Calculated properties

compound & symmetry & functional & result \\
\hline
Ca$_3$O$_5$Si & P6$_3$mc & r2SCAN & m$_h$* (∥ c) 0.60 m₀ \\
Ba3TiNb4O15 & Pc & HSE06 & calculated smallest direct gap 4.18 eV; calculated electronic band gap E$_g$ with SOC included 3.70 eV \\
MgZn2In & Amm2 & r2SCAN & imaginary part of the interband dielectric function at 0.5 eV 49; imaginary part of the interband dielectric function at 0.75 eV 37; imaginary part of the interband dielectric function at 1 eV 47; imaginary part of the interband dielectric function at 1.25 eV 47; imaginary part of the interband dielectric function at 1.5 eV 64; imaginary part of the interband dielectric function at 2 eV 30 \\
Cr$_3$MgO$_{24}$S$_6$ & R3 & r2SCAN+U & EFG V$_{zz}$ (Mg) -0.32 ×10²¹ V/m²; Mg quadrupolar asymmetry parameter η$_Q$ 0.00; magnitude of C$_Q$(Mg) 1.53 MHz; highest Mg NQR frequency 0.458 MHz \\
BaO$_6$Ru$_2$ & Pbam & r2SCAN & magnetic moment 0.00 μ_B/atom \\
ZrAg4 & I4/m & r2SCAN & free-carrier plasma frequency 3.32 eV; rms electron group velocity at E$_F$ 4.46 ×10⁵ m/s; electrical resistivity times electron MFP 23.1 ×10⁻¹⁶ Ω m²; lowest plasma frequency ω$_p$ 2.80 eV; ω$_p$,max 4.17 eV; product of bulk resistivity and mean free path (ρ$_{0λ}$) along the optimal axis 14.8 ×10⁻¹⁶ Ω m² \\
AgFeZn$_2$ & P4/mmm & r2SCAN & free-carrier plasma frequency 5.41 eV; rms electron group velocity at E$_F$ 6.36 ×10⁵ m/s; electrical resistivity times electron MFP 11.3 ×10⁻¹⁶ Ω m²; lowest plasma frequency ω$_p$ 4.71 eV; ω$_p$,max 5.72 eV; product of bulk resistivity and mean free path (ρ$_{0λ}$) along the optimal axis 10.7 ×10⁻¹⁶ Ω m² \\
CuOPPu & P4/nmm & HSE06 & calculated E$_g$ 0.00 eV \\